compound	symmetry	case	functional	result
Hf1 Se4 W1	-	two-dimensional structure	GGA-PBE	formation energy -0.77 eV/atom
Ga5 In1 P6	Cm, #8	under +1.2% shear between [100] and [001]	HSE06@PBE	calculated smallest direct gap 1.801 eV